Calculated properties

DD-PBE0 on HSE06 geometries gives a substitutional B impurity at the Ga site next to a Ga vacancy defect in GaAs (charge -1, spin 1, about Cs symmetry, nucleus: As with 4 Ga at 2.45 to 2.48 Å, 7.9 Å from the atom with the most spin, mean of 2 alike) an eQV_zz/h at the ⁷⁵As nucleus of 11.7 MHz and an integrated spin magnetization in the atom's Voronoi volume of 0.042 electrons.